Computed values

Crystal, Space group, System, Method, Remark, Result
Fe5Co3Pd2, P4/mmm, "(101) surface, 10.8 Å film", r²SCAN, -, net magnetic moment μ 2.16 μB/atom
Nb₄Co₅Sb₅, "I-4, #82", "neutral Co-on-Sb antisite defect (9-fold site), 28-atom simulation cell", r2SCAN+rVV10, -, net spin magnetization integrated over the cell 4 μB; largest atomic spin magnetic moment 2.237 μB
Ta₇VC₈, "P-1, #2", -, r²SCAN, -, lattice parameter a 3.137 Å; lattice parameter b 5.431 Å; c 10.38 Å
InCuHfSe3, Cmcm, "neutral Cu-on-Hf antisite, 36-atom cell", r2SCAN+rVV10, "doubtful: the moment doesn't fit the electron count, so bands are partly filled on this k-mesh", net spin magnetization integrated over the cell 0.628 μB; largest atomic spin magnetic moment 0.152 μB
gallium(II) sulfide, "R-3m, #166", "Sc on the Ga site, site fraction 1/14", MACE-MPA-0+D3(BJ) (machine-learned potential), -, energy of substitution -1.02 eV
rock-salt quicklime, "Fm-3m, #225", "Br on the O site, site fraction 1/16", GGA-PBEsol, "doubtful: the moment doesn't fit the electron count, so bands are partly filled on this k-mesh", net spin magnetization integrated over the cell 0.763 μB; largest atomic spin magnetic moment 0.022 μB
As₂SO₂, "C2, #5", -, rev-vdW-DF2, -, mean separation ⟨d⟩ between sulfur and its 2 closest neighbors 2.301 Å
Zr2PtGa3, P63/mmc, "neutral Zr vacancy, 36-atom cell, from the pure elements", GGA-PBEsol, -, defect formation enthalpy ΔH_f 2.25 eV
cobalt, -, "(0001)-oriented film, around 15 angstroms thick, outermost cobalt swapped out for copper", HSE, -, calculated VBM–CBM gap 0.00 eV
Ba3Lu2O6, I4/mmm, "(101) surface, 8.4 Å film", r²SCAN, -, calculated VBM–CBM gap 3.08 eV
Ti₄CN₂, "P1, #1", -, r2SCAN+rVV10+SOC, -, D(E) averaged from about 0.4 eV below to about 0.4 eV above E_F 0.352 states/eV per atom
Hf3VCo4Si4, Pm, -, SevenNet-0 (machine-learned potential), -, transverse elastic wave velocity in the polycrystal 2.425 km/s; Θ_D (elastic) 338.9 K
Cu2Sb-type MnAlGe, P4/nmm, "Si substituting for Al, 1 in 8", rSCAN, doubtful: it includes the strain energy of another functional's geometry, energy of substitution 0.86 eV
Cd₃S₂Te(010), "Fdd2, #43", film thickness 12.8 Å, r2SCAN-L, doubtful: it includes the strain energy of another functional's geometry, γ_surf 0.31 J m-2
K₄AgCl₅(110), "I4, #79", film thickness 13.5 Å, HSE, -, γ_surf 0.21 J m-2
BaSrCoWO₆, "F-43m, #216", "neutral Sr vacancy defect, 40-atom simulation cell", r²SCAN, not the ground state, net spin magnetization integrated over the cell 14 μB; largest atomic spin magnetic moment 2.900 μB
ZrGa₂Al, "I-4m2, #119", -, MACE-MPA-0 (machine-learned potential), -, polycrystalline shear modulus in the Voigt-Reuss-Hill approximation 76.76 GPa; Young's modulus E in the Hill approximation 182.4 GPa; C11 197.2 GPa; C12 99.82 GPa; C13 31.15 GPa; C33 174.0 GPa
HfTiSi₂O₈, "Pm, #6", "S on the O site (site 8 of 8), site fraction 1/32", GGA-PBEsol, -, energy of substitution 4.62 eV
NpB2, P6/mmm, "neutral H interstitial, 24-atom cell", r²SCAN, doubtful, D(E) averaged from about 0.4 eV below to about 0.4 eV above E_F 0.681 states/eV per atom; spin polarisation near the Fermi level -0.54 %; net spin magnetization integrated over the cell 0.197 μB; largest atomic spin magnetic moment 3.029 μB
niobium gallium carbide MAX phase, -, "Mg on the Nb site, site fraction 1/16", GGA-PBEsol, -, energy of substitution 1.66 eV
K₂NaFeF₆, "Fm-3m, #225", "neutral Na vacancy defect, 40-atom simulation cell", GGA-PBEsol, -, net spin magnetization integrated over the cell 19 μB; largest atomic spin magnetic moment 4.110 μB
FrTl₂In, "P2₁/m, #11", "neutral Tl vacancy defect (site 2 of 2), 32-atom cell, μ_i = μ_i(pure element)", HSE, doubtful: it includes the strain energy of another functional's geometry, defect formation enthalpy ΔH_f 0.20 eV
CaPb₂O₂Cl₂, "C2/m, #12", "nanosheet, 1-layer slab", vdW-DF2, -, ionization potential (IP) 6.14 eV
Cr₃GaHfSe₈, "R3m, #160", "neutral interstitial F, 26-atom simulation cell", PBEsol+DMFT, -, largest long-lived d-shell local moment in the paramagnetic state 3.903 μB; max. d-shell μ_inst 4.022 μB
lanthanum triiodide, "Cmcm, #63", -, r2SCAN+D4, -, V/N 40.0 A^3/atom
YAlGe₂O₇, "C2, #5", "neutral interstitial Ge, 33-atom simulation cell", HSE, -, maximum host-atom displacement Δr_max 1.365 Å
Ta₂MnCo, "P4/mmm, #123", -, r²SCAN, -, D(E) averaged from about 0.4 eV below to about 0.4 eV above E_F 0.387 states/eV per atom; spin polarisation near the Fermi level 41.47 %; largest atomic spin magnetic moment 1.625 μB
La₄AsTe₃, "I4/mmm, #139", -, HSE, -, K_0 61 GPa
PdAu₂Zn₂, "R-3m, #166", -, PET-OMat-S (machine-learned potential), -, E_f -0.32 eV/atom
Nb₃WMo₄, "P4/mmm, #123", "neutral Mo vacancy defect (14-fold site), 32-atom simulation cell", HSE, -, D(E) averaged from about 0.4 eV below to about 0.4 eV above E_F 0.582 states/eV per atom
Hf2CrB6, P6/mmm, "(10-10) surface, 4.6 Å film", GGA-PBEsol, -, nearest-neighbor distance averaged over all atoms 1.918 Å; height difference between the highest and lowest nuclei in the film 3.136 Å; shortest interatomic contact 1.635 Å
rubidium chloride, "R3m, #160", "Br on the Cl site (site 2 of 2), site fraction 1/14", HSE, -, "lattice parameter a 4.615 Å; c 24.27 Å; ⟨d_NN⟩ (dopant site, 6-fold coordination) 3.404 Å; relative variation of the volume per atom 1.091 %"